Q: What does SevenNet-l3i5 (machine-learned potential) give for tetragonal Ni4RhSc5 (space group P4/mmm)?
A: The bulk modulus is 114 GPa.

Task: estimate the r2SCAN meta-GGA result for TiMoVO6 (space group P-31c).
Answer: volume 10 Å³ per atom

Q: What does r2SCAN meta-GGA give for ScHfN (space group P-6m2)?
A: The density of states within about 0.2 eV of the Fermi level is 0.358 states/eV per atom.

Task: estimate the DFT (PBEsol) result for monoclinic HgPb2S5Sn2 (space group Cm).
Answer: computed smallest direct gap 0.380 eV

Task: estimate the HSE06 hybrid DFT result for rhombohedral CoIrV2 (space group R-3m) (remark: not the ground state; doubtful).
Answer: volume 13 Å³ per atom

Q: What does r2SCAN meta-GGA give for CsY5S8 (space group C2/m) (-1.2% biaxial strain in the (001) plane)?
A: The energy relative to the unstrained cell is 2.761 meV/atom and the mean in-plane stress, positive in tension is -1.290 GPa.

Q: What does SevenNet-0 (machine-learned potential) give for MgZr3Ir2NiZn2 (space group Amm2) (remark: doubtful: it relaxed to a cell whose proportions differ from the given one's by over 8%)?
A: The bulk modulus is 125 GPa.

Q: What does r2SCAN meta-GGA give for orthorhombic Ba2CoCuN2 (space group Pmmm) (lattice parameters set to Ca2CoCuN2 values)?
A: The mean distance to the nearest neighbour is 2.040 Å and the mean distance from the Ba site to its 4 nearest neighbours is 2.504 Å.